DFT results

Compound & Symmetry & Case & Theory & Result \\
\hline
Au2Pd10SbAs & I4/mmm, #139 & - & SevenNet-l3i5 (machine-learned potential) & transverse speed of sound in a polycrystal 1.705 km/s; elastic Debye temperature 222.5 K \\
PtTa4 & I4/m, #87 & substitutional nickel on the platinum site (Ni_Pt), 1-in-5 replacement & r2SCAN+rVV10 & density of states within about 0.4 eV of the Fermi level 0.753 states/eV per atom \\
Ca2LaIr & Pnma & (010) surface, 4.8 Å film & mBEEF & calculated band gap 0.00 eV \\
Mg3Cd2Zn2O7 & Cm & Cu substituting for Mg (site 3 of 3), 1 in 9 & evGW0@r2SCAN & calculated widest gap near the Fermi level 1.629 eV; calculated gap between filled and empty levels 1.629 eV \\